Simulation summary

PBE predicts that Bi substituting for Te (next to 2 Pt and 1 Zr) in a sheet of ZrPtSe2Te2 (25% Bi) has a DOS near EF (about ±0.4 eV) of 0.291 states/eV per atom. PBE+D3 gives a neutral Cu antisite on the Sb site (CuSb) (5-fold site) in Cu2 Sb2 Sr1 (P4/nmm) (30-atom supercell) a DOS near EF (about ±0.4 eV) of 0.254 states/eV per atom. r2SCAN gives a neutral Cu interstitial in NbSi2C3 (I-4m2) (30-atom cell) a DOS near EF (about ±0.4 eV) of 0.314 states/eV per atom. PBE predicts that Mn1 Ni1 P1 (Pnma) has a DOS near EF (about ±0.4 eV) of 0.617 states/eV per atom, a spin polarisation of the electronic states near the Fermi level of -48.70 % and a maximum local spin moment of 1.973 Bohr magnetons. PBEsol predicts that Cd3 S2 Se1 (P-3m1) has a DOS near EF (about ±0.4 eV) of 0.228 states/eV per atom. optB88-vdW gives a B substitutional on C (BC) in C1 Si7 (P-1) (sublattice concentration 1/4) a DOS near EF (about ±0.4 eV) of 0.106 states/eV per atom. r²SCAN+rVV10 gives C1 Nb4 P3 (P3m1) a DOS near EF (about ±0.4 eV) of 0.466 states/eV per atom. r2SCAN gives P substituting for S (next to 1 Mo and 2 Ta) in a sheet of TaMoS4 (12.5% P) a DOS near EF (about ±0.4 eV) of 0.503 states/eV per atom. PW91 predicts that As1 Cu6 Sb1 Se8 (Amm2) has a DOS near EF (about ±0.4 eV) of 0.382 states/eV per atom. PBEsol gives V2 Zr1 (I4_1/amd) (biaxially strained by +2.4% in the (001) plane) a DOS near EF (about ±0.4 eV) of 1.809 states/eV per atom. r2SCAN predicts that a W substitutional on Cr (WCr) in B1 Cr1 (Cmcm) (sublattice concentration 1/12) has a DOS near EF (about ±0.4 eV) of 0.618 states/eV per atom. PBE predicts that Al1 C2 Cd1 Ti4 (P-6m2) has a DOS near EF (about ±0.4 eV) of 0.552 states/eV per atom.